Calculated properties

When the reaction Ru(acac)3* → Ru(CH3C(O)CHC(CH2)O)(acac)2* + H* on Ru(0001) precovered with 5.0 H per nm² (1.59 nm² cell, acac: acetylacetonate) is calculated with optB88-vdW//rev-vdW-DF2 (remark: the same calculation in rev-vdW-DF2 missed its lab check on clean surfaces' barriers; the search may have missed a lower arrangement of the layer; any barrier to entering the layer is left out), the energy of the activated complex relative to the reactant in the gas phase is -2.67 eV. When MoO2Br2* → MoOBr2* + O* on Mo(110) precovered with 23.2 B/nm² (1.12 nm² cell) is calculated with optB88-vdW//rev-vdW-DF2 (remark: the same calculation in rev-vdW-DF2 missed its lab check on clean surfaces' barriers), the energy of the activated complex relative to the reactant in the gas phase is -1.75 eV and the transition-state destabilisation relative to the clean surface, both energies referenced to the gas (positive = less stable) is 3.28 eV.